First-principles data

- Pb$_3$CSe in P3m1, no. 156, 2D form, 1-layer: rev-vdW-DF2 (remark: doubtful) work function 3.69 eV